Computed values

LaCuIrGe₂ [I4̄m2, #119], Pd incorporated on the Ir sublattice, sublattice concentration 1/5 / AM05 / DOS within ~0.4 eV of EF: 0.606 states/eV per atom
LaRuFeP₂ [I4̄m2, #119], Zr incorporated on the La sublattice, sublattice concentration 1/5 / DFT-HSE06 / DOS within ~0.4 eV of EF: 0.284 states/eV per atom
MgIn₂Po₄ [I4̄2m, #121] / PET-MAD-S 1.6 (machine-learned potential) / mean atomic volume: 38.4 Å3/atom
BaCa₂ZnSe₄ [Cmcm, #63] / DFT-PBEsol / Voigt–Reuss–Hill shear modulus: 23.51 GPa / Hill-averaged Young's modulus: 60.37 GPa / Poisson's ratio (Voigt–Reuss–Hill average): 0.284